{"compound": "CuAu-ordered Ga2PAs", "space_group": "P-4m2", "system": "-2% biaxial strain in the (001) plane", "method": "GFN1-xTB (tight binding)", "lowest optical phonon frequency at Γ (imaginary shown as negative) [cm⁻¹]": 72.66}
{"compound": "Sc2H3P3O9", "space_group": "P63/m", "system": "+3.6% biaxial strain in the (0001) plane, other dimensions held", "method": "SevenNet-0 (machine-learned potential)", "lowest optical phonon frequency at Γ (imaginary shown as negative) [cm⁻¹]": 75.59}
{"compound": "AlInPAs", "space_group": "P3m1", "method": "DFT (LDA)", "lowest optical phonon frequency at Γ (imaginary shown as negative) [cm⁻¹]": 65.98}
{"compound": "FeGe3SeSTe2", "space_group": "Pm", "method": "PET-OMat-S (machine-learned potential)", "remark": "not the ground state", "lowest optical phonon frequency at Γ (imaginary shown as negative) [cm⁻¹]": 15.14}
{"compound": "ZnCdS2", "space_group": "P-4m2", "method": "DFT-PBE", "lowest optical phonon frequency at Γ (imaginary shown as negative) [cm⁻¹]": 68.17}
{"compound": "EuSnN2", "space_group": "P3m1", "method": "PET-OMat-S (machine-learned potential)", "lowest optical phonon frequency at Γ (imaginary shown as negative) [cm⁻¹]": 76.96}
{"compound": "MoWSe4", "space_group": "Pmma", "system": "+1% biaxial strain in the (001) plane", "method": "PBE+D3(BJ)", "lowest optical phonon frequency at Γ (imaginary shown as negative) [cm⁻¹]": 25.14}
{"compound": "CdCl2-type NiCl2", "method": "DFT (LDA)", "lowest optical phonon frequency at Γ (imaginary shown as negative) [cm⁻¹]": 186.7}
{"compound": "AlInN2", "space_group": "I-42d", "system": "+1.2% biaxial strain in the (001) plane", "method": "DFT-PBEsol", "lowest optical phonon frequency at Γ (imaginary shown as negative) [cm⁻¹]": 148.6}
{"compound": "TaWNi6", "space_group": "P-6m2", "method": "EAM (force field)", "lowest optical phonon frequency at Γ (imaginary shown as negative) [cm⁻¹]": 46.44}
{"compound": "cubic AlCs3F6", "system": "-1% uniaxial strain along [110]", "method": "DFT-PBEsol", "lowest optical phonon frequency at Γ (imaginary shown as negative) [cm⁻¹]": -49.08, "average high-frequency dielectric constant": 2.334, "directionally averaged long-wavelength refractive index": 1.528}
{"compound": "B4 MgO", "system": "+1.5% biaxial strain in the (11-20) plane", "method": "vdW-DF", "lowest optical phonon frequency at Γ (imaginary shown as negative) [cm⁻¹]": 180.1}